Calculated properties

α-cristobalite SiO2(101) with a single-silanol density of 4.9 nm⁻², band of the Si-O stretch of OH bonded to Al and Si (one mode per cell) at the reacting site before the step Al-O-H* + HfCl4 → Al-O-HfCl3* + HCl (earlier: AlMe3 monomer binds at O-H and loses Me as CH4, then H2O replaces the grafted group's Me with OH, releasing CH4 (twice)), in-plane cell area of 1.6 nm² by rev-vdW-DF2 -> mean length of the bonds involved in the stretch 1.705 angstrom